First-principles data

* CsCl-type BeRh: r²SCAN resistivity at 300 K of a square wire 8 nm wide in r2SCAN 12.2 μΩ cm
* TlSbO$_{3}$ (space group #163): HSE06 computed band gap 3.19 eV
* rubidium zinc antimonide (RbZnSb) (space group #194): r²SCAN+rVV10 density 4.59 g/cm³, energy above competing phases -95 meV/atom, cohesive energy 2.26 eV/atom
* C4H3ON (space group P-1): r²SCAN+rVV10 binding energy of chains 123 meV/Å